Relaxed structures from a DFT study of Si on Ga's site at the Ga core of the 30° Shockley partial in GaSb (F-43m)

They can include metastable forms and reference structures, such as a clean host or a free molecule. Learned potentials proposed many of the starting structures, and made any amorphous part.

The defect in the dipole's cell (Ga287Sb288Si, net moment 0.2 μB), relaxed in r2SCAN:
576
Lattice="23.1983 -21.2788 1.0439 21.9976 21.2788 -0.9209 0 0 17.3492" pbc="T T T"
Sb 13.518 10.179 -0.388
Ga 31.074 11.065 -0.31
Sb 18.605 6.638 -0.194
Sb 26.126 6.626 -0.164
Ga 21.114 7.513 -0.16
Ga 28.618 7.508 -0.221
Sb 21.086 10.168 -0.173
Sb 28.591 10.158 -0.225
Ga 23.591 11.048 -0.168
Ga 16.04 11.059 -0.249
Sb 16.069 13.727 -0.223
Ga 26.092 14.589 -0.162
Sb 23.707 3.084 -0.076
Ga 18.672 3.983 -0.119
Ga 26.197 3.975 -0.105
Sb 23.593 13.704 -0.13
Ga 18.592 14.599 -0.143
Sb 26.12 17.243 -0.081
Sb 18.656 17.258 -0.053
Ga 21.178 18.156 -0.025
Ga 16.463 0.449 0.066
Ga 23.83 0.432 0.053
Sb 14.02 -0.485 0.161
Ga 14.039 -3.145 0.312
Ga 29.071 -3.096 0.262
Sb 34.242 -3.879 0.441
Ga 11.611 -6.826 0.504
Ga 34.213 -6.569 0.536
Sb 11.629 -4.214 0.513
Sb 9.081 -7.584 0.643
Ga 6.609 -3.134 0.776
Ga 36.784 -3.04 0.94
Sb 6.646 -0.457 0.936
Ga 4.21 0.478 1.047
Sb 44.577 -0.455 1.175
Ga 42.099 0.451 1.241
Sb 4.562 3.118 1.297
Sb 36.936 -0.396 1.428
Ga 7.118 3.985 1.365
Sb 7.18 6.647 1.473
Ga 37.315 4.071 1.632
Sb 37.357 6.704 1.662
Ga 9.717 7.499 1.689
Sb 12.363 3.04 1.836
Sb 34.838 3.214 1.837
Ga 32.365 7.55 1.793
Sb 32.346 10.191 1.822
Ga 12.256 11.095 1.754
Sb 14.811 6.634 1.866
Sb 29.887 6.637 1.934
Sb 17.31 10.18 1.934
Sb 10.365 -0.674 2.011
Ga 14.866 3.973 1.96
Ga 29.94 3.985 2.01
Sb 22.373 6.626 2.018
Ga 17.326 7.519 1.959
Ga 24.872 7.506 2.008
Sb 24.842 10.159 1.996
Ga 27.339 11.039 1.953
Ga 19.825 11.056 1.992
Sb 19.839 13.715 2.029
Sb 27.332 13.689 1.986
Ga 22.349 14.598 2.049
Sb 32.53 -0.437 2.129
Sb 19.944 3.092 2.073
Sb 27.461 3.088 2.063
Ga 22.443 3.972 2.081
Sb 22.399 17.255 2.137
Ga 24.906 18.152 2.115
Sb 25.142 -0.454 2.205
Ga 20.1 0.443 2.246
Ga 27.635 0.437 2.158
Ga 22.765 -17.265 2.344
Sb 17.614 -0.451 2.294
Ga 12.737 0.436 2.276
Sb 20.259 -18.165 2.382
Sb 22.833 -14.611 2.426
Ga 25.345 -13.726 2.436
Ga 22.835 -6.64 2.438
Sb 22.775 -3.987 2.369
Ga 17.756 -3.103 2.399
Ga 25.277 -3.106 2.371
Ga 17.853 -13.702 2.496
Sb 17.856 -11.055 2.521
Sb 25.37 -11.068 2.468
Ga 20.355 -10.174 2.471
Ga 27.886 -10.19 2.515
Sb 20.333 -7.522 2.456
Sb 27.879 -7.53 2.489
Ga 15.317 -6.663 2.539
Sb 15.275 -4.01 2.488
Sb 30.354 -3.982 2.473
Ga 32.861 -3.058 2.53
Ga 30.394 -6.642 2.573
Ga 10.338 -3.263 2.62
Sb 32.943 -11.099 2.68
Ga 12.851 -10.222 2.661
Sb 12.836 -7.581 2.695
Sb 35.48 -7.502 2.74
Ga 34.814 0.703 2.673
Ga 7.827 -6.717 2.83
Sb 7.843 -4.075 2.89
Ga 38.011 -6.655 2.984
Ga 8.104 0.452 2.995
Sb 38.071 -3.994 3.08
Ga 40.616 -3.126 3.174
Sb 3.038 -0.459 3.217
Ga 0.562 0.456 3.283
Sb 40.888 -0.471 3.405
Ga 38.428 0.401 3.519
Sb 8.428 3.068 3.519
Sb 38.54 3.091 3.736
Ga 36.112 7.568 3.85
Ga 10.997 3.88 3.93
Sb 10.994 6.572 3.89
Ga 33.621 4.174 3.99
Sb 33.592 6.779 3.98
Ga 13.513 7.499 4.008
Sb 13.518 10.179 3.95
Ga 31.097 11.045 4.02
Sb 18.597 6.632 4.144
Ga 28.633 7.52 4.11
Sb 28.599 10.169 4.109
Ga 16.039 11.061 4.094
Sb 16.061 13.729 4.126
Sb 16.153 3.089 4.171
Sb 31.207 3.093 4.154
Ga 18.665 3.975 4.221
Ga 26.203 3.971 4.229
Sb 26.142 6.625 4.17
Ga 21.107 7.511 4.178
Sb 21.086 10.168 4.162
Ga 23.592 11.051 4.168
Sb 23.603 13.709 4.203
Ga 18.584 14.598 4.204
Ga 26.107 14.596 4.173
Ga 31.271 0.414 4.302
Sb 23.715 3.087 4.258
Sb 18.64 17.256 4.303
Sb 26.156 17.254 4.251
Ga 21.158 18.153 4.323
Sb 21.403 -0.45 4.398
Sb 28.807 -0.457 4.386
Ga 16.295 0.445 4.434
Ga 23.89 0.437 4.372
Sb 23.993 -18.162 4.505
Ga 26.517 -17.264 4.518
Ga 21.513 -3.102 4.529
Ga 19.022 -17.266 4.57
Sb 19.086 -14.611 4.644
Sb 26.594 -14.608 4.608
Ga 21.587 -13.722 4.605
Sb 21.601 -11.066 4.636
Ga 24.108 -10.184 4.634
Sb 24.091 -7.528 4.616
Ga 26.601 -6.653 4.643
Ga 19.08 -6.643 4.627
Sb 19.022 -3.991 4.564
Sb 26.544 -3.997 4.564
Ga 29.049 -3.103 4.604
Sb 13.796 -0.481 4.554
Ga 29.12 -13.729 4.675
Sb 29.157 -11.064 4.697
Ga 16.608 -10.178 4.702
Sb 16.587 -7.531 4.693
Ga 14.013 -3.127 4.653
Sb 14.121 -11.081 4.797
Ga 31.683 -10.183 4.822
Sb 31.699 -7.505 4.765
Ga 11.549 -6.653 4.85
Sb 34.249 -3.882 4.764
Ga 34.218 -6.568 4.868
Sb 11.525 -3.984 4.865
Sb 9.076 -7.584 4.978
Ga 6.668 -3.145 5.106
Sb 6.908 -0.48 5.212
Ga 34.898 0.698 5.183
Ga 36.814 -3.083 5.251
Ga 4.407 0.452 5.336
Sb 44.503 -0.458 5.557
Ga 42.027 0.452 5.641
Sb 4.59 3.108 5.623
Sb 37.179 -0.463 5.698
Ga 7.133 3.976 5.684
Sb 7.191 6.641 5.798
Ga 37.343 4.069 5.917
Sb 37.367 6.704 5.992
Ga 9.724 7.497 6.02
Sb 34.877 3.197 6.074
Ga 12.255 11.096 6.091
Sb 12.324 3.023 6.191
Sb 14.799 6.618 6.208
Ga 32.354 7.571 6.186
Sb 32.343 10.207 6.189
Ga 14.846 3.951 6.305
Ga 29.933 3.99 6.298
Sb 29.88 6.643 6.275
Ga 17.318 7.508 6.298
Ga 24.876 7.505 6.337
Sb 17.309 10.171 6.271
Sb 24.841 10.157 6.33
Ga 19.825 11.048 6.329
Ga 27.338 11.035 6.29
Sb 27.326 13.683 6.329
Sb 32.743 -0.382 6.4
Sb 19.95 3.092 6.406
Sb 27.456 3.089 6.405
Ga 22.447 3.973 6.416
Sb 22.376 6.626 6.351
Sb 19.846 13.706 6.363
Ga 22.355 14.596 6.381
Ga 24.918 18.157 6.439
Ga 20.128 0.443 6.54
Ga 27.581 0.437 6.55
Sb 22.412 17.253 6.465
Sb 17.648 -0.455 6.564
Sb 25.104 -0.458 6.579
Sb 20.245 -18.163 6.724
Ga 22.754 -17.264 6.687
Sb 22.769 -3.989 6.713
Ga 17.76 -3.107 6.723
Ga 25.269 -3.109 6.713
Sb 22.828 -14.608 6.766
Ga 17.859 -13.7 6.826
Ga 25.34 -13.718 6.776
Sb 25.371 -11.061 6.805
Ga 20.356 -10.173 6.812
Sb 20.329 -7.522 6.8
Sb 27.888 -7.52 6.825
Ga 22.831 -6.642 6.78
Sb 15.28 -4.013 6.808
Sb 30.375 -3.961 6.802
Ga 32.886 -3.018 6.845
Ga 12.572 0.422 6.775
Sb 17.858 -11.053 6.861
Ga 27.888 -10.182 6.854
Ga 15.324 -6.664 6.865
Ga 30.406 -6.627 6.903
Sb 32.944 -11.102 7.016
Ga 12.85 -10.22 6.964
Sb 12.841 -7.582 6.961
Sb 35.473 -7.501 7.08
Ga 10.307 -3.259 7.144
Ga 7.822 -6.73 7.171
Ga 38.001 -6.65 7.336
Sb 7.819 -4.09 7.261
Sb 38.045 -3.984 7.444
Ga 40.587 -3.114 7.525
Sb 3.099 -0.452 7.482
Ga 7.933 0.476 7.5
Ga 0.623 0.457 7.567
Sb 10.289 -0.668 7.757
Sb 40.754 -0.45 7.804
Ga 38.269 0.495 7.948
Sb 8.39 3.087 7.875
Sb 38.51 3.149 8.083
Sb 10.984 6.578 8.232
Ga 36.111 7.572 8.179
Ga 10.975 3.89 8.279
Ga 33.637 4.001 8.292
Sb 33.632 6.66 8.308
Ga 13.507 7.499 8.346
Sb 13.518 10.178 8.285
Ga 28.619 7.51 8.449
Sb 28.591 10.159 8.448
Ga 16.041 11.055 8.43
Ga 31.075 11.064 8.364
Ga 31.413 0.488 8.541
Sb 16.172 3.086 8.506
Sb 31.171 3.126 8.478
Sb 18.605 6.637 8.48
Sb 26.127 6.626 8.51
Ga 21.114 7.512 8.514
Sb 21.087 10.168 8.501
Ga 23.592 11.047 8.505
Sb 16.071 13.722 8.458
Sb 23.594 13.703 8.543
Ga 18.594 14.596 8.534
Ga 26.093 14.588 8.512
Sb 23.707 3.085 8.598
Ga 18.673 3.983 8.555
Ga 26.196 3.975 8.565
Sb 26.121 17.243 8.592
Sb 18.659 17.255 8.623
Sb 21.343 -0.451 8.75
Sb 28.924 -0.447 8.689
Ga 16.463 0.449 8.739
Ga 23.832 0.433 8.726
Ga 21.181 18.154 8.652
Sb 24.008 -18.162 8.833
Ga 26.53 -17.266 8.844
Sb 14.02 -0.485 8.835
Ga 19.02 -17.263 8.915
Sb 26.6 -14.609 8.936
Ga 21.584 -13.721 8.945
Sb 19.006 -3.988 8.904
Sb 26.554 -3.987 8.898
Ga 21.499 -3.102 8.869
Ga 29.063 -3.099 8.931
Sb 19.081 -14.607 8.983
Ga 29.128 -13.739 9.006
Sb 21.605 -11.065 8.974
Sb 29.158 -11.071 9.032
Ga 16.597 -10.183 9.039
Ga 24.112 -10.181 8.972
Sb 16.57 -7.533 9.034
Sb 24.099 -7.525 8.953
Ga 19.065 -6.641 8.967
Ga 26.609 -6.645 8.978
Ga 14.04 -3.145 8.987
Sb 14.098 -11.061 9.133
Sb 31.692 -7.506 9.102
Sb 34.225 -3.88 9.101
Ga 31.682 -10.185 9.158
Ga 11.611 -6.826 9.179
Ga 34.209 -6.569 9.208
Sb 11.629 -4.214 9.188
Sb 9.081 -7.585 9.317
Ga 6.61 -3.135 9.449
Ga 36.765 -3.048 9.611
Sb 6.647 -0.458 9.61
Ga 4.211 0.478 9.721
Sb 44.585 -0.458 9.861
Ga 42.108 0.448 9.927
Sb 4.563 3.118 9.971
Ga 7.119 3.985 10.04
Sb 36.93 -0.396 10.104
Sb 7.18 6.646 10.148
Ga 37.325 4.07 10.292
Sb 37.357 6.704 10.33
Ga 9.717 7.498 10.364
Ga 12.257 11.091 10.427
Sb 12.363 3.04 10.511
Sb 34.839 3.228 10.508
Sb 14.811 6.633 10.54
Ga 32.36 7.561 10.472
Sb 32.344 10.2 10.504
Ga 14.866 3.973 10.634
Sb 29.883 6.645 10.608
Ga 17.327 7.516 10.634
Sb 17.312 10.177 10.611
Ga 27.339 11.039 10.626
Sb 10.366 -0.674 10.684
Sb 19.943 3.091 10.747
Sb 27.457 3.091 10.737
Ga 29.932 3.995 10.664
Sb 22.373 6.626 10.692
Ga 24.872 7.507 10.68
Sb 24.842 10.159 10.67
Ga 19.827 11.053 10.667
Sb 19.842 13.712 10.704
Sb 27.332 13.689 10.66
Ga 22.352 14.596 10.724
Sb 32.519 -0.441 10.806
Ga 27.625 0.439 10.835
Ga 22.442 3.972 10.755
Sb 22.403 17.253 10.813
Ga 24.909 18.151 10.79
Sb 25.136 -0.454 10.885
Ga 12.737 0.436 10.95
Ga 20.099 0.443 10.92
Ga 22.77 -17.265 11.018
Sb 22.773 -3.987 11.045
Ga 25.275 -3.106 11.047
Sb 17.613 -0.45 10.969
Sb 20.266 -18.166 11.052
Sb 22.834 -14.61 11.101
Ga 25.346 -13.726 11.111
Sb 25.37 -11.068 11.143
Ga 20.355 -10.174 11.146
Sb 20.332 -7.522 11.131
Ga 22.834 -6.64 11.113
Sb 30.348 -3.984 11.144
Ga 17.756 -3.103 11.074
Ga 17.855 -13.703 11.167
Sb 17.856 -11.056 11.195
Ga 27.886 -10.19 11.189
Sb 27.878 -7.53 11.163
Ga 15.317 -6.662 11.215
Ga 30.394 -6.645 11.244
Sb 15.275 -4.009 11.164
Ga 32.855 -3.066 11.197
Ga 12.85 -10.219 11.336
Ga 10.338 -3.262 11.294
Ga 34.797 0.715 11.332
Sb 32.943 -11.1 11.355
Sb 12.836 -7.578 11.371
Sb 35.48 -7.506 11.409
Ga 7.827 -6.716 11.504
Sb 7.843 -4.074 11.564
Ga 38.009 -6.653 11.661
Ga 8.106 0.452 11.669
Sb 38.066 -3.986 11.751
Ga 40.616 -3.13 11.848
Sb 3.045 -0.46 11.895
Ga 0.572 0.455 11.961
Sb 40.878 -0.474 12.089
Ga 38.419 0.416 12.177
Sb 8.429 3.068 12.194
Sb 38.557 3.096 12.394
Ga 36.115 7.565 12.519
Ga 10.997 3.88 12.605
Ga 33.602 4.178 12.638
Sb 10.995 6.572 12.564
Sb 13.519 10.178 12.625
Sb 33.593 6.783 12.66
Ga 13.514 7.498 12.683
Ga 31.094 11.052 12.698
Sb 16.152 3.089 12.846
Sb 31.189 3.113 12.821
Sb 18.597 6.63 12.82
Sb 26.138 6.627 12.845
Ga 28.629 7.523 12.784
Sb 21.087 10.166 12.837
Sb 28.597 10.171 12.785
Ga 16.039 11.06 12.768
Ga 23.593 11.05 12.843
Sb 16.063 13.728 12.798
Ga 26.108 14.595 12.848
Ga 31.254 0.443 12.943
Sb 23.712 3.087 12.933
Ga 18.665 3.973 12.897
Ga 26.199 3.974 12.902
Ga 21.107 7.51 12.853
Sb 23.604 13.707 12.879
Ga 18.587 14.596 12.878
Sb 26.157 17.253 12.926
Ga 23.882 0.437 13.048
Sb 18.643 17.254 12.975
Ga 21.162 18.151 12.996
Sb 21.397 -0.451 13.073
Sb 28.802 -0.456 13.065
Ga 16.295 0.445 13.108
Sb 23.996 -18.162 13.18
Ga 19.043 -17.263 13.241
Ga 26.519 -17.264 13.193
Sb 19.021 -3.992 13.239
Sb 26.546 -3.995 13.24
Ga 21.512 -3.103 13.204
Sb 13.795 -0.48 13.229
Sb 19.088 -14.609 13.316
Sb 26.595 -14.607 13.283
Ga 21.589 -13.72 13.279
Sb 21.602 -11.065 13.311
Ga 24.11 -10.182 13.309
Sb 24.093 -7.526 13.291
Ga 26.604 -6.65 13.318
Ga 19.079 -6.644 13.302
Ga 14.012 -3.126 13.328
Ga 29.052 -3.101 13.278
Ga 29.12 -13.729 13.351
Sb 29.157 -11.064 13.371
Ga 16.608 -10.18 13.376
Sb 16.586 -7.533 13.368
Sb 31.697 -7.506 13.438
Sb 34.242 -3.902 13.425
Sb 14.121 -11.083 13.471
Ga 31.682 -10.185 13.498
Ga 11.548 -6.651 13.526
Ga 34.22 -6.589 13.543
Sb 11.525 -3.982 13.541
Sb 9.075 -7.579 13.655
Ga 6.669 -3.145 13.78
Ga 36.786 -3.088 13.917
Sb 6.913 -0.48 13.887
Si 34.875 0.723 13.862
Ga 4.413 0.452 14.012
Sb 44.505 -0.459 14.23
Ga 42.031 0.455 14.314
Sb 4.591 3.109 14.298
Sb 37.126 -0.427 14.366
Ga 7.134 3.977 14.36
Sb 7.191 6.642 14.473
Ga 37.374 4.047 14.582
Sb 34.878 3.188 14.72
Sb 37.356 6.688 14.664
Ga 9.724 7.497 14.695
Ga 12.257 11.093 14.766
Sb 12.323 3.023 14.867
Sb 14.799 6.618 14.883
Sb 29.875 6.647 14.949
Ga 32.349 7.575 14.861
Sb 17.309 10.17 14.945
Sb 32.341 10.21 14.863
Sb 32.751 -0.369 15.027
Ga 14.845 3.951 14.98
Ga 29.923 3.997 14.976
Sb 22.375 6.626 15.026
Ga 17.318 7.507 14.973
Ga 24.874 7.505 15.013
Sb 24.84 10.157 15.007
Ga 19.825 11.047 15.004
Ga 27.337 11.035 14.967
Sb 19.846 13.706 15.038
Sb 27.326 13.683 15.005
Sb 19.949 3.092 15.082
Sb 27.449 3.091 15.079
Ga 22.446 3.973 15.092
Ga 22.356 14.595 15.056
Sb 22.412 17.252 15.14
Ga 24.919 18.157 15.113
Sb 17.646 -0.456 15.239
Ga 20.125 0.443 15.216
Ga 27.573 0.439 15.226
Sb 25.098 -0.459 15.252
Sb 20.25 -18.161 15.4
Ga 22.76 -17.261 15.362
Sb 22.831 -14.606 15.441
Sb 22.768 -3.991 15.388
Ga 17.759 -3.107 15.397
Ga 25.268 -3.11 15.389
Ga 17.854 -13.712 15.501
Ga 25.343 -13.714 15.451
Sb 17.853 -11.062 15.535
Sb 25.375 -11.056 15.48
Ga 20.353 -10.179 15.486
Ga 27.894 -10.174 15.529
Sb 20.327 -7.526 15.475
Sb 27.898 -7.509 15.5
Ga 15.323 -6.665 15.54
Ga 22.829 -6.644 15.455
Sb 15.279 -4.014 15.483
Sb 30.392 -3.937 15.476
Ga 32.928 -3.032 15.526
Ga 12.572 0.423 15.45
Ga 12.85 -10.221 15.638
Sb 12.84 -7.583 15.636
Ga 30.42 -6.613 15.579
Sb 32.945 -11.101 15.692
Sb 35.475 -7.504 15.756
Ga 7.82 -6.727 15.848
Ga 10.307 -3.257 15.819
Sb 7.819 -4.088 15.937
Ga 38 -6.643 16.002
Sb 38.043 -3.971 16.11
Ga 40.589 -3.113 16.194
Sb 3.101 -0.453 16.155
Ga 0.627 0.457 16.239
Ga 7.933 0.477 16.176
Sb 10.289 -0.667 16.434
Sb 40.735 -0.446 16.458
Ga 38.252 0.511 16.646
Sb 8.39 3.088 16.55
Sb 38.512 3.159 16.771
Sb 10.985 6.578 16.907
Ga 36.113 7.565 16.857
Ga 10.975 3.891 16.955
Ga 33.634 3.982 16.991
Sb 33.636 6.645 16.966
Ga 13.507 7.5 17.022
Ga 31.428 0.498 17.238
Sb 16.172 3.086 17.181
Sb 31.163 3.129 17.152
Sb 28.934 -0.447 17.348
Sb 21.342 -0.452 17.424
Sb 24.008 -18.161 17.509
Ga 26.53 -17.265 17.519
Ga 21.498 -3.103 17.543
Ga 19.026 -17.259 17.59
Sb 26.601 -14.608 17.611
Ga 21.585 -13.719 17.619
Sb 21.606 -11.064 17.649
Ga 24.113 -10.179 17.647
Sb 24.101 -7.523 17.627
Ga 19.064 -6.643 17.641
Sb 19.005 -3.989 17.578
Sb 26.56 -3.985 17.572
Sb 19.081 -14.605 17.66
Ga 29.128 -13.737 17.681
Sb 29.16 -11.069 17.707
Ga 16.596 -10.186 17.714
Sb 16.569 -7.536 17.708
Ga 26.613 -6.642 17.652
Sb 14.097 -11.067 17.806
Ga 31.683 -10.183 17.833
Sb 31.695 -7.502 17.779
